Simulation summary

RPBE//r2SCAN+rVV10 gives the etch step F2(g) → F (near the surface, with no covalent bond to it) + F (on the site's own Si), with none of the surface's bonds parted, where F isn't free, but shares its unpaired electron with O, 2.1 Å away (the first reaction of F2 near the Si-O back bond of (*O)3SiF) on α-cristobalite SiO2(101) with 4.9 single Si-OH groups per nm² (1.63 nm² cell) (remark: r2SCAN+rVV10 missed its lab check on barriers; a lower path may exist; a spin crossing wasn't calculated; another bond may react more easily) an activation barrier (from the adsorbed state) of 1.22 eV, a transition-state energy (relative to the separated reactants) of 1.29 eV and an overall barrier (largest rise from any state to a later one) of 1.29 eV. HSE06-D3(BJ)//r2SCAN+rVV10 with a ωB97M-V cluster correction predicts that the etch step (*Si)2(*SiH)Si(NH2) + HF(g) → (*Si)2SiF(NH2) + *SiH2 (HF breaking the Si-Si dimer bond) on Si(100)-2×1 with the dangling bond of every dimer atom saturated by one H (1.18 nm² cell) (remark: r2SCAN+rVV10 missed its lab check on barriers) has an activation barrier (from the adsorbed state) of 1.77 eV, a transition-state energy (relative to the separated reactants) of 1.27 eV and a reverse barrier of 2.88 eV.